{"formula": "delafossite copper indium oxide", "sg": "#166", "case": "conduction-band electrons", "xc": "PBEsol on HSE06 bands", "drift mobility at 300 K [cm² V⁻¹ s⁻¹]": 190, "weighted carrier mobility at 300 K [cm² V⁻¹ s⁻¹]": 60, "carrier diffusion coefficient at 300 K [cm²/s]": 4.9, "transport relaxation time τ at 300 K [fs]": 51, "acoustic-mode share of the electrical resistance to the nearest 5 per cent": 0.00, "300 K effective mass for conductivity calculations [mₑ]": 0.47}
{"formula": "rutile magnesium fluoride", "sg": "#136", "case": "conduction-band electrons", "xc": "PBEsol on HSE06 bands", "drift mobility along the a axis at 300 K [cm² V⁻¹ s⁻¹]": 48, "drift mobility μ_c along c at T = 300 K [cm² V⁻¹ s⁻¹]": 60}
{"formula": "wurtzite zinc selenide", "case": "conduction-band electrons", "xc": "PBEsol on HSE06 bands", "drift mobility at 300 K [cm² V⁻¹ s⁻¹]": 770, "weighted carrier mobility at 300 K [cm² V⁻¹ s⁻¹]": 39, "carrier diffusion coefficient at 300 K [cm²/s]": 20, "transport relaxation time τ at 300 K [fs]": 63, "acoustic-mode share of the electrical resistance to the nearest 5 per cent": 0.00, "300 K effective mass for conductivity calculations [mₑ]": 0.14}
{"formula": "ordered In0.25Al0.75Sb", "sg": "#215", "case": "conduction-band electrons", "xc": "PBEsol on HSE06 bands+SOC", "drift mobility at 300 K [cm² V⁻¹ s⁻¹]": 690, "weighted carrier mobility at 300 K [cm² V⁻¹ s⁻¹]": 120, "carrier diffusion coefficient at 300 K [cm²/s]": 18, "transport relaxation time τ at 300 K [fs]": 120, "acoustic-mode share of the electrical resistance to the nearest 5 per cent": 5, "300 K effective mass for conductivity calculations [mₑ]": 0.31}
{"formula": "B4C (boron carbide)", "sg": "#8", "case": "p-type conduction", "xc": "PBEsol on HSE06 bands", "remark": "Along at least one direction, the mobility isn't converged; The power factor isn't converged with the carriers' mesh of wavevectors", "drift mobility at 300 K [cm² V⁻¹ s⁻¹]": 550, "weighted carrier mobility at 300 K [cm² V⁻¹ s⁻¹]": 270, "carrier diffusion coefficient at 300 K [cm²/s]": 14, "transport relaxation time τ at 300 K [fs]": 170, "300 K effective mass for conductivity calculations [mₑ]": 0.56, "total density-of-states effective mass at 300 K [mₑ]": 0.63}
{"formula": "cubic zinc telluride", "case": "p-type conduction", "xc": "PBEsol on HSE06 bands+SOC", "drift mobility at 300 K [cm² V⁻¹ s⁻¹]": 170, "weighted carrier mobility at 300 K [cm² V⁻¹ s⁻¹]": 100, "carrier diffusion coefficient at 300 K [cm²/s]": 4.4, "transport relaxation time τ at 300 K [fs]": 45, "acoustic-mode share of the electrical resistance to the nearest 5 per cent": 10, "300 K effective mass for conductivity calculations [mₑ]": 0.47}
{"formula": "ZrSe3", "sg": "P21/m", "case": "electrons", "xc": "PBEsol on HSE06 bands", "remark": "Along at least one direction, the mobility isn't converged", "drift mobility at 300 K [cm² V⁻¹ s⁻¹]": 52, "weighted carrier mobility at 300 K [cm² V⁻¹ s⁻¹]": 56, "carrier diffusion coefficient at 300 K [cm²/s]": 1.3, "transport relaxation time τ at 300 K [fs]": 12, "300 K effective mass for conductivity calculations [mₑ]": 0.40, "total density-of-states effective mass at 300 K [mₑ]": 1.0}
{"formula": "ordered AlSb0.125As0.875", "sg": "#216", "case": "p-type conduction", "xc": "PBEsol on HSE06 bands+SOC", "drift mobility at 300 K [cm² V⁻¹ s⁻¹]": 230, "weighted carrier mobility at 300 K [cm² V⁻¹ s⁻¹]": 160, "carrier diffusion coefficient at 300 K [cm²/s]": 5.9, "transport relaxation time τ at 300 K [fs]": 67, "acoustic-mode share of the electrical resistance to the nearest 5 per cent": 20, "300 K effective mass for conductivity calculations [mₑ]": 0.51}
{"formula": "delafossite AgAlO2", "sg": "R-3m", "case": "electrons", "xc": "PBEsol on HSE06 bands", "drift mobility at 300 K [cm² V⁻¹ s⁻¹]": 130, "weighted carrier mobility at 300 K [cm² V⁻¹ s⁻¹]": 70, "carrier diffusion coefficient at 300 K [cm²/s]": 3.4, "transport relaxation time τ at 300 K [fs]": 41, "acoustic-mode share of the electrical resistance to the nearest 5 per cent": 20, "300 K effective mass for conductivity calculations [mₑ]": 0.54}
{"formula": "ScRhF6", "sg": "#148", "case": "conduction-band electrons", "xc": "PBEsol on HSE06 bands", "remark": "The power factor isn't converged with the carriers' mesh of wavevectors; At their thermal speed the carriers would travel less than 0.5 nm between collisions, so transport in bands, which the calculation assumes, doesn't hold", "drift mobility at 300 K [cm² V⁻¹ s⁻¹]": 5.3, "weighted carrier mobility at 300 K [cm² V⁻¹ s⁻¹]": 170, "carrier diffusion coefficient at 300 K [cm²/s]": 0.14, "transport relaxation time τ at 300 K [fs]": 5.5, "acoustic-mode share of the electrical resistance to the nearest 5 per cent": 5, "300 K effective mass for conductivity calculations [mₑ]": 1.8}
{"formula": "CuBSeS", "sg": "#9", "case": "conduction-band electrons", "xc": "PBEsol on HSE06 bands+SOC", "drift mobility at 300 K [cm² V⁻¹ s⁻¹]": 740, "weighted carrier mobility at 300 K [cm² V⁻¹ s⁻¹]": 200, "carrier diffusion coefficient at 300 K [cm²/s]": 19, "transport relaxation time τ at 300 K [fs]": 170, "acoustic-mode share of the electrical resistance to the nearest 5 per cent": 30, "300 K effective mass for conductivity calculations [mₑ]": 0.42}
{"formula": "Al4CO4 (aluminum tetraoxycarbide)", "sg": "#36", "case": "p-type conduction", "xc": "PBEsol on HSE06 bands", "remark": "At their thermal speed the carriers would travel less than 0.5 nm between collisions, so transport in bands, which the calculation assumes, doesn't hold", "drift mobility along the a axis at 300 K [cm² V⁻¹ s⁻¹]": 0.86, "b-axis drift mobility (300 K) [cm² V⁻¹ s⁻¹]": 0.23, "drift mobility μ_c along c at T = 300 K [cm² V⁻¹ s⁻¹]": 0.31}
{"formula": "InS (indium monosulfide)", "sg": "#58", "case": "p-type conduction", "xc": "PBEsol on HSE06 bands", "remark": "The mobility isn't shown to be converged with the carriers' mesh of wavevectors", "drift mobility at 300 K [cm² V⁻¹ s⁻¹]": 72, "weighted carrier mobility at 300 K [cm² V⁻¹ s⁻¹]": 76, "carrier diffusion coefficient at 300 K [cm²/s]": 1.9, "transport relaxation time τ at 300 K [fs]": 24, "300 K effective mass for conductivity calculations [mₑ]": 0.58, "total density-of-states effective mass at 300 K [mₑ]": 1.0}
{"formula": "β-gallium telluride", "case": "conduction-band electrons", "xc": "PBEsol on HSE06 bands+SOC", "drift mobility at 300 K [cm² V⁻¹ s⁻¹]": 300, "weighted carrier mobility at 300 K [cm² V⁻¹ s⁻¹]": 140, "carrier diffusion coefficient at 300 K [cm²/s]": 7.8, "transport relaxation time τ at 300 K [fs]": 47, "acoustic-mode share of the electrical resistance to the nearest 5 per cent": 20, "300 K effective mass for conductivity calculations [mₑ]": 0.28}
{"formula": "PbS (lead(II) sulfide)", "sg": "#62", "case": "p-type conduction", "xc": "PBEsol on HSE06 bands+SOC", "drift mobility at 300 K [cm² V⁻¹ s⁻¹]": 120, "weighted carrier mobility at 300 K [cm² V⁻¹ s⁻¹]": 64, "carrier diffusion coefficient at 300 K [cm²/s]": 3.1, "transport relaxation time τ at 300 K [fs]": 25, "acoustic-mode share of the electrical resistance to the nearest 5 per cent": 0.00, "300 K effective mass for conductivity calculations [mₑ]": 0.36}
{"formula": "chalcopyrite CuBSe2", "case": "p-type conduction", "xc": "PBEsol on HSE06 bands+SOC", "drift mobility at 300 K [cm² V⁻¹ s⁻¹]": 790, "weighted carrier mobility at 300 K [cm² V⁻¹ s⁻¹]": 340, "carrier diffusion coefficient at 300 K [cm²/s]": 20, "transport relaxation time τ at 300 K [fs]": 220, "acoustic-mode share of the electrical resistance to the nearest 5 per cent": 10, "300 K effective mass for conductivity calculations [mₑ]": 0.48}
{"formula": "2H-tungsten diselenide", "sg": "#194", "case": "p-type conduction", "xc": "PBEsol on HSE06 bands+SOC", "drift mobility along the a axis at 300 K [cm² V⁻¹ s⁻¹]": 470, "drift mobility μ_c along c at T = 300 K [cm² V⁻¹ s⁻¹]": 210}
{"formula": "rhombohedral lithium niobate", "sg": "#161", "case": "p-type conduction", "xc": "PBEsol on HSE06 bands+SOC", "remark": "The power factor isn't converged with the carriers' mesh of wavevectors; At their thermal speed the carriers would travel less than 0.5 nm between collisions, so transport in bands, which the calculation assumes, doesn't hold", "drift mobility along the a axis at 300 K [cm² V⁻¹ s⁻¹]": 4.9, "drift mobility μ_c along c at T = 300 K [cm² V⁻¹ s⁻¹]": 2.2}
{"formula": "ordered GaAs0.75P0.25", "sg": "#215", "case": "p-type conduction", "xc": "PBEsol on HSE06 bands+SOC", "drift mobility at 300 K [cm² V⁻¹ s⁻¹]": 410, "weighted carrier mobility at 300 K [cm² V⁻¹ s⁻¹]": 200, "carrier diffusion coefficient at 300 K [cm²/s]": 11, "transport relaxation time τ at 300 K [fs]": 94, "acoustic-mode share of the electrical resistance to the nearest 5 per cent": 25, "300 K effective mass for conductivity calculations [mₑ]": 0.41}
{"formula": "lithium niobite (LiNbO2)", "case": "conduction-band electrons", "xc": "PBEsol on HSE06 bands+SOC", "drift mobility at 300 K [cm² V⁻¹ s⁻¹]": 9.2, "weighted carrier mobility at 300 K [cm² V⁻¹ s⁻¹]": 41, "carrier diffusion coefficient at 300 K [cm²/s]": 0.24, "transport relaxation time τ at 300 K [fs]": 13, "acoustic-mode share of the electrical resistance to the nearest 5 per cent": 0.00, "300 K effective mass for conductivity calculations [mₑ]": 2.6}
{"formula": "orthorhombic germanium monosulfide", "sg": "#62", "case": "p-type conduction", "xc": "PBEsol on HSE06 bands", "drift mobility at 300 K [cm² V⁻¹ s⁻¹]": 16, "weighted carrier mobility at 300 K [cm² V⁻¹ s⁻¹]": 20, "carrier diffusion coefficient at 300 K [cm²/s]": 0.41, "transport relaxation time τ at 300 K [fs]": 8.8, "acoustic-mode share of the electrical resistance to the nearest 5 per cent": 40, "300 K effective mass for conductivity calculations [mₑ]": 0.99}
{"formula": "chalcopyrite cadmium germanium phosphide", "sg": "#122", "case": "conduction-band electrons", "xc": "PBEsol on HSE06 bands", "drift mobility along the a axis at 300 K [cm² V⁻¹ s⁻¹]": 3200, "drift mobility μ_c along c at T = 300 K [cm² V⁻¹ s⁻¹]": 3800}
{"formula": "tetragonal silver thiogallate", "case": "conduction-band electrons", "xc": "PBEsol on HSE06 bands", "drift mobility at 300 K [cm² V⁻¹ s⁻¹]": 500, "weighted carrier mobility at 300 K [cm² V⁻¹ s⁻¹]": 42, "carrier diffusion coefficient at 300 K [cm²/s]": 13, "transport relaxation time τ at 300 K [fs]": 58, "acoustic-mode share of the electrical resistance to the nearest 5 per cent": 5, "300 K effective mass for conductivity calculations [mₑ]": 0.20}
{"formula": "B3 aluminum antimonide", "case": "p-type conduction", "xc": "PBEsol on HSE06 bands+SOC", "drift mobility at 300 K [cm² V⁻¹ s⁻¹]": 530, "weighted carrier mobility at 300 K [cm² V⁻¹ s⁻¹]": 250, "carrier diffusion coefficient at 300 K [cm²/s]": 14, "transport relaxation time τ at 300 K [fs]": 120, "acoustic-mode share of the electrical resistance to the nearest 5 per cent": 30, "300 K effective mass for conductivity calculations [mₑ]": 0.39}